DFT results

BaGa2GeTe5 [Pm] by r²SCAN => calculated direct gap E<sub>g</sub>^dir 0.11 eV
Cr2Mo3N6 [Cm] by r²SCAN => energy of the lowest non-altermagnetic order relative to the lowest altermagnetic order -1.5 meV per magnetic atom